Computed values

| Formula | Symmetry | Case | Functional | Remark | Result |
|---|---|---|---|---|---|
| C1 Ge1 Rb4 S2 Si2 | Cm, monoclinic | +2.4% uniaxial strain along [100] | PBE+D3 | doubtful | directionally averaged hole effective mass (harmonic mean) 2.421 m_0 |
| Bi2 Br1 Cd2 I1 S4 | Cm, monoclinic | +3.6% biaxial strain in the (001) plane, other dimensions held | optB88-vdW | - | directionally averaged hole effective mass (harmonic mean) 0.982 m_0 |
| zirconium tin sulfide Zr3SnS8 | - | sheet | r2SCAN | - | directionally averaged hole effective mass (harmonic mean) 0.294 m_0 |
| Pb1 S1 Se1 Zn1 | P3m1, trigonal | - | r2SCAN | - | directionally averaged hole effective mass (harmonic mean) 0.676 m_0 |
| strontium calcium titanium oxide Sr7CaTi8O24 | Pm-3m, cubic | -1% biaxial strain in the (111) plane | PBE | - | directionally averaged hole effective mass (harmonic mean) 1.194 m_0; energy relative to the unstrained structure 2.917 meV per atom; mean in-plane stress (negative in compression) -3.608 GPa |
| Br1 Cl3 Li4 | Cmmm, orthorhombic | - | vdW-DF2 | - | directionally averaged hole effective mass (harmonic mean) 0.982 m_0; Hill-averaged shear modulus G_H 19.37 GPa; VRH Young's modulus 48.55 GPa |
| cubic double perovskite Ba2BiTaO6 | - | +3% uniaxial strain along [111], other dimensions held | PBE | - | directionally averaged hole effective mass (harmonic mean) 0.392 m_0; energy relative to the unstrained structure 7.147 meV per atom; uniaxial normal stress (compression negative) 4.228 GPa |
| Pt1 S2 Se2 Zr1 | P2/m, monoclinic | - | LDA | doubtful: the gap is so narrow that the bands may be inverted | directionally averaged hole effective mass (harmonic mean) 0.464 m_0 |
| Pb3Ti2SnO9 | Pm | +0.75% biaxial strain in the (001) plane | r2SCAN | - | directionally averaged hole effective mass (harmonic mean) 0.621 m_0; energy relative to the unstrained structure 1.007 meV per atom; mean in-plane stress (negative in compression) 1.875 GPa |
| Al3 As1 P2 | Cc, monoclinic | - | PBEsol | - | directionally averaged hole effective mass (harmonic mean) 0.312 m_0; Hill-averaged shear modulus G_H 43.65 GPa; VRH Young's modulus 111.2 GPa |
| Mo4 S1 Se7 | Pm, monoclinic | - | r2SCAN+D3(BJ) | - | directionally averaged hole effective mass (harmonic mean) 0.893 m_0 |
| zinc scandium sulfide Zn2Sc2S5 | P-3m1, trigonal | - | LDA | - | directionally averaged hole effective mass (harmonic mean) 1.016 m_0 |
| Na2TaNbO6 | P4/mmm | -4.5% uniaxial strain along [100] | PBEsol | doubtful | directionally averaged hole effective mass (harmonic mean) 1.579 m_0 |
| yttrium copper titanium oxide YCuTi2O6 | Pmn21, orthorhombic | - | PW91 | - | directionally averaged hole effective mass (harmonic mean) 5.186 m_0 |
| tungsten molybdenum telluride WMoTe4 | - | sheet, -0.8% biaxial strain in its plane | r2SCAN | - | directionally averaged hole effective mass (harmonic mean) 0.506 m_0; energy relative to the unstrained structure 1.788 meV per atom; average in-plane stress (tensile positive) -0.915 N/m |
| Hf1 Mg4 O8 Si1 | C2/m, monoclinic | - | r2SCAN | doubtful | directionally averaged hole effective mass (harmonic mean) 3.243 m_0 |